Calculated properties

Compound & Space group & Case & expt. & Theory & Remark & Result \\
\hline
Ag2 Ca3 Zn1 & C2/m, no. 12 & lithium substitutional on silver, 1 of 8 replaced & - & PET-MAD-S 1.6 (machine-learned potential) & - & substitutional energy 0.54 eV \\
CaV2O5 & P21/m & Hf substituting for Ca, 1 in 4 & - & HSE06 & - & calculated largest energy gap near the Fermi level 1.198 eV; calculated HOMO-LUMO gap 0.956 eV; total magnetization of the cell 0.000 μB; largest local magnetic moment (spin contribution) 1.180 μB \\
(1 0 0) Ga1 In5 Sb6 surface & C2, no. 5 & 20.5 Å thick film & - & HISS+SOC & - & electron affinity (EA) 3.96 eV \\
SiC & P3m1 & Zn substituting for Si (site 4 of 5), 1 in 20 & - & r2SCAN & - & unit cell dimension a 3.082 Å; cell length c 12.70 Å; doped-site bond distance d$_{avg}$, averaged over the 4 nearest neighbours 2.044 Å; relative change in mean atomic volume 1.089 % \\
Ti6Ir7Al16 & Fm-3m & neutral Ti vacancy, 29-atom cell & - & optB86b-vdW & - & electronic density of states near the Fermi level (within about 0.4 eV) 0.591 states/eV per atom \\
Ti2SiN & P63/mmc & Sn substituting for Si, 1 in 8 & - & PBEsol & - & electronic density of states near the Fermi level (within about 0.4 eV) 0.462 states/eV per atom \\
Heusler MnFe2Al & Fm-3m & Mo substituting for Mn, 1 in 8 & - & PBEsol & not the ground state & unit cell dimension a 5.625 Å; doped-site bond distance d$_{avg}$, averaged over the 8 nearest neighbours 2.455 Å; relative change in mean atomic volume 1.315 % \\
Na2UO3 & C2/m & (010) surface, 15.3 Å film & - & r2SCAN & - & surface energy per unit area 1.17 J m⁻² \\
I4 Ti1 Zr1 & - & niobium substitutional on zirconium in a sheet, 1 of 6 replaced & - & PBEsol & - & unit cell dimension a 3.682 Å; length of lattice vector b 6.630 Å; thickness between the outermost atoms 4.210 Å; doped-site bond distance d$_{avg}$, averaged over the 8 nearest neighbours 2.884 Å; relative variation of the area per atom -0.472 % \\
Nb3 Te4 & P6$_3$/m, no. 176 & - & a = 10.671, c = 3.647 Å & r2SCAN & - & unit cell dimension a 10.80 Å; cell length c 3.665 Å; mass density 7.082 g/cm3; average nearest-neighbor distance ⟨d$_{NN}$⟩ 2.806 Å; mean Nb–neighbor distance (8 nearest neighbors) 2.892 Å \\
(1 0 1) Al1 Pb2 Zr5 surface & I4/mcm, no. 140 & 9.9 Å thick film & - & r2SCAN & - & electronic density of states near the Fermi level (within about 0.2 eV) 0.989 states/eV per atom \\
Al4 C6 Nb3 & R-3m, no. 166 & neutral aluminum on the niobium site (site 1 of 2), simulation box of 52 atoms & - & PBEsol & - & electronic density of states near the Fermi level (within about 0.4 eV) 0.234 states/eV per atom \\
Co2 Ni1 Rb2 S4 & Fmmm, no. 69 & neutral nickel on the cobalt site, simulation box of 36 atoms & - & r2SCAN & - & calculated largest energy gap near the Fermi level 0.559 eV; calculated HOMO-LUMO gap 0.559 eV \\
(10-10) Ni3 Pd1 surface & R-3m, no. 166 & 3.7 Å thick film & - & PBEsol+SOC & - & WF 4.97 eV \\
Pb1 S4 Sn2 Zn1 & P1, no. 1 & gallium substitutional on zinc, 1 of 4 replaced & - & PBEsol & - & substitutional energy 0.59 eV \\
Co1 S2 Ti6 & P31m, no. 157 & neutral titanium vacancy (12-fold site), simulation box of 27 atoms & - & r2SCAN & - & average outward displacement of the defect's nearest neighbors -0.065 Å; greatest distance moved by any host atom 0.275 Å \\
Cu6 Pt1 Zn1 & P4/mmm, no. 123 & neutral zinc on the copper site (site 1 of 2), simulation box of 32 atoms & - & HSE06 & - & electronic density of states near the Fermi level (within about 0.4 eV) 0.216 states/eV per atom \\
(1 1 0) inverse Heusler Fe$_2$CoSi surface & F-43m, no. 216 & 3.9 Å thick film & - & BEEF-vdW & - & electronic density of states near the Fermi level (within about 0.2 eV) 0.975 states/eV per atom; spin polarisation in the vicinity of the Fermi level -34.62 %; largest local magnetic moment (spin contribution) 2.668 μB \\
As3 In4 N1 & P2$_1$, no. 4 & aluminum substitutional on indium (site 2 of 4), 1 of 16 replaced & - & r2SCAN & - & substitutional energy -0.65 eV \\
Al8 Co1 Ru3 Ta2 Ti2 & Fmm2, no. 42 & - & - & PBEsol & - & ΔE$_f$ -0.33 eV atom⁻¹ \\
(0 0 1) F3 V1 surface & Pnma, no. 62 & 7.8 Å thick film & - & r2SCAN & - & surface energy per unit area 0.83 J m⁻² \\
Cs1 F5 Pb2 & I4/mmm, no. 139 & neutral lead vacancy, simulation box of 32 atoms & - & PBEsol & - & calculated HOMO-LUMO gap 1.429 eV \\
PdF4 & - & sheet & - & r2SCAN+rVV10 & - & WF 9.54 eV \\
α-MoO$_3$ & Pnma, no. 62 & palladium substitutional on molybdenum, Pd doping level: 12.5% & - & r2SCAN+rVV10 & - & total magnetization of the cell 2 μB; largest local magnetic moment (spin contribution) 0.845 μB \\
KAsF6 & C2/m & (001) surface, 16.8 Å film & - & r2SCAN+rVV10 & - & ionization potential (IP) 10.17 eV \\
Ag8 Ga2 In1 & Cm, no. 8 & - & - & r2SCAN & - & mass density 9.653 g/cm3; average nearest-neighbor distance ⟨d$_{NN}$⟩ 2.860 Å; unit cell dimension a 9.285 Å; length of lattice vector b 4.039 Å; cell length c 10.66 Å; angle β between the conventional lattice vectors a and c 106.0 deg \\
Se6 Te2 V9 & P1, no. 1 & - & - & MACE-MPA-0 (machine-learned potential) & - & ΔE$_f$ -0.54 eV atom⁻¹ \\
(1 0 0) Al3 Sc5 surface & I4/mmm, no. 139 & 10.9 Å thick film & - & LDA & doubtful: it includes the strain energy of another functional's geometry & surface energy per unit area 1.45 J m⁻² \\
Al2 O3 & Pm, no. 6 & neutral oxygen vacancy (site 3 of 9), simulation box of 30 atoms & undoped Al2 O3 (α, R-3c): band gap = 8.7 eV (single crystal) & HSE06 & - & calculated largest energy gap near the Fermi level 4.050 eV; calculated HOMO-LUMO gap 4.050 eV \\
As2 Au2 Cs1 K2 Na1 & Pm, no. 6 & - & - & AM05 & doubtful: it includes the strain energy of another functional's geometry & mixing energy relative to K$_3$NaAu$_2$As$_2$ and Cs$_3$NaAu$_2$As$_2$ in the Pm structure 13.38 meV/atom \\
(1 0 0) Al3 Ba1 Zn1 surface & I-4m2, no. 119 & 13.4 Å thick film & - & MS0 & doubtful: it includes the strain energy of another functional's geometry & surface energy per unit area 0.85 J m⁻² \\
(0 1 0) Bi1 Se6 Sn5 surface & C2/m, no. 12 & 18.6 Å thick film & - & r2SCAN & - & electronic density of states near the Fermi level (within about 0.2 eV) 0.277 states/eV per atom \\